Computed values

With HISS, we obtain for the (110) surface plane of cubic MgScRhPd (F-43m) (8.9 Å film) a calculated band gap of 0.00 eV.
With DFT-r2SCAN, we obtain for the (010) surface plane of orthorhombic Ru₂Si (Pnma) (8.0 Å film) a calculated band gap of 0.00 eV.
With HSEsol, we obtain for the (010) surface plane of monoclinic Ba₂SbSnP (P2₁/m) (6.9 Å film) a calculated band gap of 1.25 eV.
Calculations on a film, in (100) orientation, of PtSi (about 8 Å thick, with Ge for the outermost Si) with DFT-PBEsol yield a calculated band gap of 0.00 eV.
Calculations on the (100) surface plane of tetragonal Ag₂AlBO₄ (I-4) (7.2 Å film) with r²SCAN+rVV10 yield a calculated band gap of 1.39 eV.
Calculations on the (100) surface plane of orthorhombic PdAu₂Al₆ (Immm) (6.3 Å film) with r²SCAN+SOC yield a calculated band gap of 0.00 eV.
Calculations on tetragonal Pt₄Ni₃Pd₃Cu₂ (I4/mmm) with HISS yield a calculated band gap of 0.00 eV.
Calculations on Ca6SO2Cl6 (P-31m) with PBEsol+D3 yield a calculated band gap of 3.49 eV.
Calculations on the (110) surface of Ba2AuP (Fm-3m) (11.0 Å film) with DFT-HSE06 yield a calculated band gap of 0.97 eV.
With HISS, we obtain for the (11-20) surface plane of rhombohedral AlSnS₂ (R-3m) (8.6 Å film) a calculated band gap of 0.00 eV.
Calculations on the (010) surface of Au4ZnGe (Fddd) (4.5 Å film) with DFT-HSE06 yield a calculated band gap of 0.00 eV.
Calculations on the (010) surface plane of monoclinic SrCaO₄ (C2/m) (9.5 Å film) with HISS yield a calculated band gap of 4.61 eV.
With TM, we obtain for orthorhombic Au₃Sn₂ (Fdd2) a calculated band gap of 0.00 eV.
With DFT-HSE06, we obtain for a 2D slab of trigonal CoS₂O₆F₂ (P-3) (1 layer) a calculated band gap of 4.93 eV.
Calculations on the (010) surface plane of orthorhombic IrPTe (Pca2₁) (6.1 Å film) with DFT-HSE06 yield a calculated band gap of 1.53 eV.
Calculations on the (11-20) surface plane of rhombohedral Mg₂HgZn₂Se₅ (R3m) (8.3 Å film) with DFT-r2SCAN yield a calculated band gap of 2.06 eV.
With DFT-HSE06, we obtain for a film, in (001) orientation, of CsF₂ (about 11 Å thick, with Br for the outermost F) a calculated band gap of 0.00 eV.
Calculations on the (010) surface plane of monoclinic In₂Ga₃P₄As (Cm) (6.0 Å film) with DFT-HSE06 yield a calculated band gap of 1.06 eV.
Calculations on monoclinic Ca₃HfZr₂N₆ (C2/m) with DFT-HSE06 yield a calculated band gap of 1.41 eV.
With r²SCAN+rVV10, we obtain for the (110) surface plane of orthorhombic YLuS₃ (Cmcm) (14.3 Å film) a calculated band gap of 1.06 eV.
With DFT-HSE06, we obtain for the (001) surface plane of orthorhombic ZrPtGa₂ (Pnma) (14.8 Å film) a calculated band gap of 0.00 eV.
Calculations on the (10-11) surface plane of geikielite (MgTiO₃) (R-3) (4.2 Å film) with HISS yield a calculated band gap of 5.91 eV. As measured, bulk MgTiO3 (geikielite, R-3) has a band gap of 3.7 eV.
Calculations on trigonal BaIrPtO₆ (P312) with DFT-r2SCAN (remark: doubtful: the gap is so narrow that the bands may be crossed or inverted) yield a calculated band gap of 0.14 eV.
With HISS, we obtain for the (100) surface plane of tetragonal HfVGa (P4/nmm) (7.4 Å film) a calculated band gap of 0.00 eV.